Calculated properties

## tetragonal SiS2 (space group I-42d), neutral S-on-Si antisite, 24-atom cell, Si-rich
PET-MAD-S 1.6 (machine-learned potential) results
energy of formation: 5.82 eV

## 6H-zinc sulfide (space group #186), neutral vacant zinc site (VZn) (site 2 of 3), in the sulfur-rich limit, using a cell of 36 atoms
MACE-MPA-0 (machine-learned potential) results
energy of formation: 2.24 eV

## CsCl-type ruthenium aluminide, neutral hydrogen interstitial (H_i), in the ruthenium-rich limit, using a cell of 32 atoms
PET-OMat-S (machine-learned potential) results
energy of formation: 0.28 eV

## CdZnO2 (space group #123), neutral vacant oxygen site (VO) (next to 4 Cd and 2 Zn), 32-atom simulation cell, with respect to the elemental phases
DFT (LDA) results
remark: doubtful: it includes the strain energy of another functional's geometry
energy of formation: 3.09 eV

## HfZrTiN3 (space group #44), neutral vacant titanium site (VTi), 30-atom simulation cell, with respect to the elemental phases
DFT-PBE results
remark: doubtful: it includes the strain energy of another functional's geometry
energy of formation: 2.21 eV

## zircon-type lutetium orthovanadate, neutral vacant lutetium site (Va_Lu), 36-atom simulation cell, with respect to the elemental phases
r2SCAN+D3(BJ) results
remark: doubtful: it includes the strain energy of another functional's geometry
energy of formation: 16.86 eV

## TiTaC2 (space group #123), neutral vacant tantalum site (VTa), 32-atom simulation cell, with respect to the elemental phases
RPBE results
remark: doubtful: it includes the strain energy of another functional's geometry
energy of formation: 6.28 eV

## CdBe4S3Se2 (space group #8), neutral oxygen interstitial (O_i), 30-atom simulation cell, with respect to the elemental phases
MACE-MPA-0 (machine-learned potential) results
energy of formation: -1.25 eV